DFT results

Co(CH3N(CH2)CH2CH2N(CH3)CH3)Cl2/CoAl(110) (Al/Co-terminated) was studied in RPBE//rev-vdW-DF2 (remark: the same calculation in rev-vdW-DF2 missed its lab check), where its formation energy E_f with respect to solid cobalt and gaseous CH4, NH3, HCl and H2 equals 6.87 eV.
Within HSE06 on r2SCAN+rVV10 geometries, wurtzite ZnO alloyed with Be at 8.33% of the cation sites (no applied stress, one quasirandom Zn44Be4O48 supercell, single-domain homogeneous reversal by way of the h-BN-type structure) is found to have a calculated band gap E_g (at the transition state) of 2.91 eV.
Within rev-vdW-DF2//r2SCAN+rVV10, the reaction Mo(PhEt)2 → C16H19Mo* + H* (by C-H scission, on the surface's metal atoms; Mo(PhEt)2 = bis(ethylbenzene)molybdenum) at a full inhibitor layer of 3-hexyne (bound by hexyne → C6H9* + ½ H2; 2.8 per nm²), less one molecule per cell, on bare TiN(100) (1.78 nm² cell) (remark: not checked against measurements; an unconfirmed saddle) is found to have an activation energy from the adsorbed state of 1.52 eV.
Within RPBE on r2SCAN+rVV10 geometries, one Sr atom on free-standing pristine monolayer InSe (remark: the same calculation in r2SCAN+rVV10 missed its lab check; may not be converged; a lower state that displaces an atom of the sheet isn't counted) is found to have a binding energy at the most stable site, relative to the free atom (positive = bound) of 0.91 eV.
Within HSE06-D3(BJ)//r2SCAN+rVV10, the reaction [C4H9O3P]H* + Hf(MeCp)2Me(OMe) → [C4H9O3P]Hf(MeCp)2(OMe)* + CH4 (Hf(MeCp)2Me(OMe) = methoxo(methyl)bis(methylcyclopentadienyl)hafnium) at a full inhibitor layer of butylphosphonic acid (bound by BuPO3H2 + OH* → PC4H10O3* + H2O; 3.3 per nm²), less one molecule per cell, on OH-terminated amorphous HfO2 (6.7 OH nm⁻²) (1.19 nm² periodic slab model) (remark: not checked against measurements; an unconfirmed saddle; one patch of a glass that a learned potential made) is found to have an apparent barrier (transition state vs. separated reactants) of -0.08 eV and an activation energy from the adsorbed state of 1.20 eV.
Within DD-r2SCAN, a Mo substitutional on Si in 4H-silicon carbide (k configuration on the Si sublattice, M(q = +2) = 0 μ_B, M(q = +1) = 1 μ_B) (remark: such values missed their lab check) is found to have an emission linewidth at 0 K for electron capture by the +2 charge state of 0.40 eV.
Within r2SCAN-D4//ωB97X-D3(BJ), the gas-phase dissociative electron attachment e⁻ + PMe2(NCO) → PMe(NCO)⁻ + CH3 (remark: not checked against measurements) is found to have a 0 K thermochemical threshold energy of 1.69 eV.
bond cleavage in gaseous RuO3⁻ yielding RuO2⁻ and a neutral O atom was studied in ωB97M-V//ωB97X-D3(BJ) (remark: not checked against measurements; unsure, as CCSD(T) disagrees), where its dissociation energy at 0 K equals 4.79 eV.
Within ωB97M(2)//PBE0-D3(BJ), the gas-phase reaction SiMe3(iBu) → SiHMe3 + Me2C=CH2 (remark: not checked against measurements) is found to have a molar enthalpy of reaction, Δ_rH_m, at 298 K of 106.7 kJ/mol.
gaseous SnMe3Et (name: ethyltrimethyltin) was studied in ωB97X-D3(BJ), where its center–ligand internuclear distance R(Sn–C) equals 2.141 Å, its smallest C–Sn–C valence angle equals 109 ° and its largest carbon–tin–carbon bond angle equals 110 °.
Within RPBE//r2SCAN+rVV10, the reaction Hf* + 4 F* + 4 Hacac(g) → Hf vacancy + Hf(acac)4(g) + 4 HF(g) at a top Hf atom (originally bonded to 6 F) on amorphous form of HfF4 (in-plane supercell area: 1.39 nm2) (remark: r2SCAN+rVV10 missed its lab check on which materials etch; one site of one small amorphous model) is found to have an overall reaction energy per atom removed of 2.60 eV.
An ordered monolayer of the thiol C8H18S (R-SH → RS* + H*, R = octyl, H* on a surface anion) on bare α-Al2O3(0001) (5.11 molecules per nm², 1 per cell) was studied in r2SCAN+rVV10 on rev-vdW-DF2 geometries (remark: not checked against measurements), where its average reaction energy per adsorbate (uncoated surface and gas as reference, negative = favourable) equals -2.10 eV.
A Zn atom (with a share of the trapped electrons; neighbours O at 2.00, 2.09 and 2.10 Å; nearest metal Zn at 2.50 Å; 4.71 Å from the defect) at interstitial H (charge -1; as a hydroxyl; nearest metals Ga at 2.3 Å, Zn at 2.5 Å, Zn at 2.8 Å, Zn at 2.9 Å and Zn at 3.0 Å) in amorphous Ga-Zn-O with Ga:Zn = 1:1 was studied in DFT-r2SCAN (remark: such values missed their lab check; a learned potential made the glass; metals trap two of the electrons, and in HSE06 such forms are almost never as stable as charge +1; includes a lasting rearrangement of the glass), where its ⁶⁷Zn quadrupole coupling constant (C_Q) equals 19.3 MHz and its η_Q equals 0.74.
Within DFT-r2SCAN, a Ga atom (bonded to 5 O; 2.56 Å from the defect) at interstitial H (charge +1; as a hydroxyl; nearest metals Ga at 2.4 Å, Ga at 2.6 Å, Ga at 2.6 Å, Ga at 2.8 Å and Ga at 3.4 Å) in amorphous Ga-Zn-O with Ga:Zn = 5:1 (remark: such values missed their lab check; a learned potential made the glass; includes a lasting rearrangement of the glass; the sign means little, as η is near 1) is found to have a ⁷¹Ga quadrupole coupling constant (C_Q) of 18.2 MHz and a η_Q of 1.
Within ωB97M-V//ωB97X-D3(BJ), the gas-phase dissociative electron attachment e⁻ + ZnEt2(OMe2) → ZnEt(OMe2)⁻ (as loosely held pieces) + C2H5 (remark: not checked against measurements) is found to have a 0 K thermochemical threshold energy of 2.14 eV.
Within DFT-r2SCAN, the Σ5 (001) twist grain boundary in fcc Al (remark: not checked against measurements) is found to have a separation energy of 1.65 J m⁻².
the reaction Ni(Cp)* + H* → Ni* + CpH* on Si-terminated NiSi2(111) was studied in RPBE//rev-vdW-DF2 (remark: this method puts whole depositions too far uphill), where its energy of reaction with all species adsorbed separately equals -0.07 eV.
Within DFT-r2SCAN, polar Pca2₁ Hf0.5Zr0.5O2 containing Yb on 12.5% of cation sites together with compensating O-site vacancies on 3.12% of O sites (at zero stress, single quasirandom Hf14Zr14Yb4O62 supercell without domain walls, tensor axes: 1 long axis, 3 along P (P = 0 in fluorite)) (remark: not checked against measurements) is found to have an elastic constant C11 of 330 GPa, an elastic constant C22 of 383 GPa, an elastic constant C33 of 388 GPa, an elastic constant C23 of 131 GPa, an elastic constant C13 of 109 GPa and an elastic constant C12 of 139 GPa.
Within ωB97X-D3(BJ), the gas-phase reaction Si(CH3)3(NHSi(CH3)3) + HOSiH2OSiH2OH → Si(CH3)3(OSiH2OSiH2OH) + Si(CH3)3(NH2) (second reactant: a molecular model of a pair of neighbouring silanols; surface modeled: silica) is found to have an activation entropy at 298 K and 1 bar relative to the separated reactants on the singlet surface of -231.9 J/(mol K) and a ZPE correction to the singlet barrier height measured from the isolated reactants of 14.6 kJ/mol.
the reaction MoBr4(g) + 2 chd(g) → Mo(s) + 2 C6H6(g) + 4 HBr(g) (chd: 1,3-cyclohexadiene) was studied in rev-vdW-DF2 (remark: this method missed its lab check, putting depositions too far uphill), where its ΔE_rxn (electronic) equals 0.44 eV, its free energy change of the reaction at 200 °C, 1 bar of each gas equals -1.68 eV, its free energy change of the reaction at 300 °C, 1 bar of each gas equals -2.03 eV and its free energy change of the reaction at 400 °C, 1 bar of each gas equals -2.38 eV.
InMe3 adsorbed on α-cristobalite SiO2(101) with 2.4 OSiMe3 and 2.4 OH per nm² (coverage 0.61 per nm², intact) was studied in HSE06-D3//r2SCAN+rVV10 (remark: not checked against measurements; distant slab atoms move, so it may depend on the cell's size; one of several forms of this termination), where its adsorption energy, defined as E(adsorbate/surface) − E(surface) − E(free adsorbate) equals -0.69 eV.
Co replacing Si at the (112)[1-10] STGB in C11b MoSi2 (substitutional solute on the Si sublattice at the boundary plane, 0.82 nm²/solute) was studied in DFT-r2SCAN (remark: not checked against measurements; the solute relaxes over 1 Å off that site), where its segregation energy from substitutional solution in the MoSi2 bulk (negative when the solute is bound) equals -1.10 eV.
YO⁺ formation from gas-phase YOCl (e⁻ + YOCl → YO⁺ + Cl + 2e⁻) was studied in r2SCAN-D4//ωB97X-D3(BJ) (remark: not checked against measurements), where its 0 K thermochemical threshold energy equals 10.81 eV.
Within RPBE//PBE0-D3(BJ), the gas-phase reaction Al(CH2CHCH2)I2 → AlI + CH2CHCH2I (remark: the same calculation in ωB97M-V missed its lab check on main-group barriers; the saddle lies below the separated products; a bond opens before this saddle, over an unknown barrier) is found to have a transition-state enthalpy relative to reactants at 298 K, one step of 200.6 kJ/mol.